clean α-Al2O3(0001), surface Al atom (bonded to H and 3 O; 0.6 Å above the adsorbate-free surface's top heavy atom) beside reacted AlHMe2 (split into CH3Al (on O), H (on Al) and CH3 (on Al)), coverage 0.73 per nm²; r²SCAN+rVV10 (remark: other products may be lower); aluminum–hydrogen bond length 1.59 angstrom; minimum Al–O bond length 1.73 angstrom; length of the longest aluminum–oxygen bond 1.88 angstrom